Computed values

Within optB88-vdW//rev-vdW-DF2, the elementary step CHCHC(C)O* + O* → CCHC(C)O* + OH* on Mo(321) (remark: not checked against measurements) is found to have a reaction energy (each species adsorbed separately) of 0.44 eV. Within RPBE//rev-vdW-DF2, the reaction cyclo[CH(SiCl2)CHCHCHCH]* → cyclo[CH(SiCl)CHCHCHCH]* + Cl* on Si-terminated ZrSi2(021) (axes c < a < b) (remark: not checked against measurements) is found to have a reaction energy (each species adsorbed separately) of -0.64 eV.